In the lab, ZnSO4 (Pnma) shows a density of 3.8 g/cm³ and a cohesive energy of 2389 kJ/mol (enthalpy of atomisation at 298.15 K). We ran r2SCAN on tetragonal ZnSO₄ (zinc(II) sulfate) (I4̄, no. 82) and found that its theoretical density is 2.99 g cm⁻³, its decomposition energy ΔEd (compound minus competing phases) is 15 meV per atom and its cohesive energy is 4.18 eV/atom. We ran r2SCAN on orthorhombic Au₂ZrAl(1 2 1) surface (Pmmn, no. 59) and found that its E_surf is 1.34 J/m². When monoclinic Ba₂Mg₃H₁₀ (C2/m, no. 12) is calculated with r2SCAN, the theoretical density is 3.12 g cm⁻³, the decomposition energy ΔEd (compound minus competing phases) is -2 meV per atom and the cohesive energy is 2.64 eV/atom. When rock-salt lead monotelluride is calculated with r2SCAN, the degree of cancellation of the positive thermal expansivity contribution by negative-γ phonon modes at T = 300 K (r2SCAN meta-GGA) is 0.00 %. We ran PBEsol on ZrTi3N4 (Cmmm) and found that its V/N is 9.9 A^3/atom. When rhombohedral Bi₆O₈S (R3̄, no. 148) is calculated with r2SCAN, the net magnetization is 0.00 μ_B/atom. We ran AFQMC on the volume (with the RPA's size correction) on cadmium tin diphosphide chalcopyrite and found that its AFQMC bulk modulus is 72 GPa, its AFQMC equilibrium volume is 24.99 A^3/atom and its auxiliary-field quantum Monte Carlo correction to the volume is -2.1 %. When monoclinic Sr₂ScF₇ (P2₁/c, no. 14) is calculated with r²SCAN+rVV10, the shear modulus is 40 GPa and the Young's modulus E is 102 GPa.